Calculated properties

crystal; case; method; remark; interaction energy ΔE_int at 0.3 Å [eV]; interaction energy ΔE_int at 0.35 Å [eV]; interaction energy ΔE_int at 0.4 Å [eV]; interaction energy ΔE_int at 0.45 Å [eV]; interaction energy ΔE_int at 0.5 Å [eV]; interaction energy ΔE_int at 0.6 Å [eV]
Co–Cs pair (neutral atoms, isolated); lowest-lying state found, measured from the free-atom dissociation limit; scalar-relativistic PBE0; not checked against measurements; 9043.7; 6080.1; 4265.5; 3032.8; 2161.4; 1170.3